{"compound": "clean, fully strained Si0.75Ge0.25(001)-2×1, lattice-matched in plane to Si (strain −1.0%)", "system": "reaction N (adatom) + Si (top layer) → N (top layer) + Si (adatom) (an adatom's exchange into the top layer), 2.36 nm² cell", "method": "r2SCAN+rVV10", "remark": "not checked against measurements; one random arrangement of the alloy", "energy of reaction [eV]": 0.78, "reaction energy to the product, at the best site found [eV]": 0.52}